DFT results

Crystal & Symmetry & Case & Theory & Remark & E$_{surf}$ [J/m2] \\
\hline
TiCoNi$_4$Al$_4$ (010) surface & Cm & 4.1 Å thick film & HSE06 hybrid DFT & doubtful: it includes the strain energy of another functional's geometry & 1.9 \\